Simulation summary

| Compound | Symmetry | Theory | Result |
|---|---|---|---|
| Ba2NiPtO6 | P31m | r2SCAN+U | density 7.19 g/cm3; formation energy ΔEcp relative to the most competing phases 7 meV atom⁻¹ |
| Np2P2H | Ibam, orthorhombic | r2SCAN | density 9.50 g/cm3; formation energy ΔEcp relative to the most competing phases -28 meV atom⁻¹; cohesive energy 4.79 eV per atom; D(EF) 0.34 per eV per atom |